Calculated properties

Crystal  Case  Functional  Remark  Change in adsorption energy from the clean surface (positive if weaker) [eV]
CH3 on Mo(110) in the presence of preadsorbed EtCp (2.3 ligands/nm²)  slab cell with a surface area of 1.75 nm²  rev-vdW-DF2  this method missed its lab check on clean surfaces; the clean surface's cell may differ in width  0.17
Ir(C2H4)2Cp adsorbed on Ir(211) precovered with 7.7 O per nm²  slab cell with a surface area of 1.82 nm²  optB88-vdW//rev-vdW-DF2  the same calculation in rev-vdW-DF2 missed its lab check on clean surfaces; it binds differently on the clean surface  2.55
adsorbed SiCl4 on Si-terminated CoSi2(111) carrying 5.4 pre-adsorbed Co per nm²  slab cell with a surface area of 1.12 nm²  r²SCAN+rVV10//rev-vdW-DF2  the same calculation in rev-vdW-DF2 missed its lab check on clean surfaces; may include the slab's own magnetism; it binds differently on the clean surface  -0.55
atomic O on O-precovered Ru(10-15) (8.9 O/nm²)  slab cell with a surface area of 1.69 nm²  rev-vdW-DF2  this method missed its lab check on clean surfaces; the layer rearranges into a lower form than its reference; the search may have missed a lower arrangement of the layer; the clean surface's cell may differ in width  1.09
Al(C2H5)3 adsorbed on Al-terminated γ-TiAl(110) precovered with 3.7 N(CH3)2 per nm²  slab cell with a surface area of 1.37 nm²  optB88-vdW//rev-vdW-DF2  the same calculation in rev-vdW-DF2 missed its lab check on clean surfaces; it may split as it lands; an adsorbed state may be short-lived; it binds differently on the clean surface  0.27
AlH(CH3) adsorbate on the Al3Sc(111) slab with mixed Al–Sc termination and a pre-existing adlayer of 8.6 CH3 units per nm²  slab cell with a surface area of 1.16 nm²  rev-vdW-DF2  this method missed its lab check on clean surfaces; the layer rearranges into a higher form than its reference, and a lower one may exist; an adsorbed state may be short-lived  1.56
SiH2CH3 adsorbed on Co/Si-terminated CoSi(100) precovered with 3.2 Me-amd per nm²  1.56 nm² cell, Me-amd: N,N'-dimethylacetamidinate  rev-vdW-DF2  this method missed its lab check on clean surfaces; the layer has a lower arrangement that the search missed; the clean surface's cell may differ in width  0.94
H2 adsorbed on O-precovered Rh(211) with 7.5 O atoms per nm²  slab cell with a surface area of 1.07 nm²  optB88-vdW//rev-vdW-DF2  the same calculation in rev-vdW-DF2 missed its lab check on clean surfaces; it may split as it lands  0.29
RuCl2(CO)3* on Al-terminated RuAl(100) precovered by CH3* at 5.6 nm⁻²  slab cell with a surface area of 1.07 nm²  RPBE//rev-vdW-DF2  the same calculation in rev-vdW-DF2 missed its lab check on clean surfaces; the layer rearranges into a higher form than its reference, and a lower one may exist; an adsorbed state may be short-lived; it may split as it lands; it binds differently on the clean surface  2.79
Si2Cl6* on Si-terminated Mo3Si(110) precovered by CO* at 3.0 nm⁻²  slab cell with a surface area of 1.35 nm²  rev-vdW-DF2  this method missed its lab check on clean surfaces; it binds differently on the clean surface  -0.01
adsorbed SiH3SiH2SiH2 on Si-terminated NbSi2(10-12) carrying 5.2 pre-adsorbed I per nm²  slab cell with a surface area of 1.53 nm²  RPBE//rev-vdW-DF2  the same calculation in rev-vdW-DF2 missed its lab check on clean surfaces; the layer rearranges into a higher form than its reference, and a lower one may exist; an adsorbed state may be short-lived  0.71
SiHI2 adsorbed on the Si-terminated TaSi2(10-12) surface precovered with 11.8 Si atoms/nm²  slab cell with a surface area of 1.53 nm²  RPBE//rev-vdW-DF2  the same calculation in rev-vdW-DF2 missed its lab check on clean surfaces; an adsorbed state may be short-lived  -0.23
Ni(iPr-dad)2 adsorbed on Ni/Si-terminated NiSi(111) precovered with 2.6 Si per nm²  1.54 nm² cell, iPr-dad: 1,4-diisopropyl-1,4-diazabutadiene  rev-vdW-DF2  this method missed its lab check on clean surfaces; it binds differently on the clean surface  0.06
Co(CO)2 adsorbed on Al/Co-terminated CoAl(110) precovered with 5.5 AlCl per nm²  0.91 nm² cell  RPBE//rev-vdW-DF2  the same calculation in rev-vdW-DF2 missed its lab check on clean surfaces; the layer rearranges into a higher form than its reference, and a lower one may exist; a ligand is bound by another atom than usual  -0.22
Ni(CO)4 adsorbed on Al/Ni-terminated NiAl(110) precovered with 6.4 CO per nm²  0.94 nm² cell  optB88-vdW//rev-vdW-DF2  the same calculation in rev-vdW-DF2 missed its lab check on clean surfaces; an adsorbed state may be short-lived; it binds differently on the clean surface  1.16
SiH3SiH2SiH2 on the Si-terminated IrSi(011) surface (axes b < a < c) with a precoverage of 8.9 Cl per nm²  slab cell with a surface area of 1.57 nm²  RPBE//rev-vdW-DF2  the same calculation in rev-vdW-DF2 missed its lab check on clean surfaces; an adsorbate has partly split; an adsorbed state may be short-lived  1.56
SiHI2 on the Si-terminated tetragonal MoSi2(112) surface at an initial Cl coverage of 8.1 atoms/nm²  slab cell with a surface area of 1.24 nm²  r²SCAN+rVV10//rev-vdW-DF2  the same calculation in rev-vdW-DF2 missed its lab check on clean surfaces; the surface itself rearranges; the layer rearranges into a higher form than its reference, and a lower one may exist; an adsorbed state may be short-lived; the layer has a lower arrangement that the search missed; may include a further rebuilding of the surface  1.85
SiHCl2 on the Si-terminated tetragonal WSi2(112) surface at an initial F coverage of 14.5 atoms/nm²  slab cell with a surface area of 1.24 nm²  optB88-vdW//rev-vdW-DF2  the same calculation in rev-vdW-DF2 missed its lab check on clean surfaces; the surface itself rearranges; the layer rearranges into a higher form than its reference, and a lower one may exist; an adsorbed state may be short-lived; the layer has a lower arrangement that the search missed; may include a further rebuilding of the surface  0.92